A Se substitutional on As (next to 3 B and 1 Ga) in InGaBAs3 (P3m1, no. 156) (1 in 12) was studied in PBEsol (remark: doubtful), where its density of states within about 0.4 eV of the Fermi level equals 0.160 states/eV per atom.
Within PBE, Li2AuP (P63/mmc, no. 194) is found to have a density of states within about 0.4 eV of the Fermi level of 0.081 states/eV per atom.
Within rev-vdW-DF2, MoGe2 (Pnma, no. 62) is found to have a density of states within about 0.4 eV of the Fermi level of 0.140 states/eV per atom.
Within WC, a Ge substitutional on Si (site 2 of 4) in TiPt3Si4 (Pm, no. 6) (1 in 16) is found to have a density of states within about 0.4 eV of the Fermi level of 0.492 states/eV per atom.
Within LDA, LuThAl6 (P-6m2, no. 187) is found to have a density of states within about 0.4 eV of the Fermi level of 0.342 states/eV per atom.
Hf (Cmcm, no. 63) was studied in PBEsol, where its density of states within about 0.4 eV of the Fermi level equals 0.881 states/eV per atom, its Drude plasma energy (mean over directions) equals 4.257 eV and its resistivity times mean free path, ρλ (mean over directions) equals 13.52 10⁻¹⁶ Ω m².
Ta2NbIr (Fm-3m, no. 225) was studied in r2SCAN, where its density of states within about 0.4 eV of the Fermi level equals 0.458 states/eV per atom.
Within PBE, a sheet of HfZr2TaS8 (remark: doubtful) is found to have a density of states within about 0.4 eV of the Fermi level of 0.287 states/eV per atom.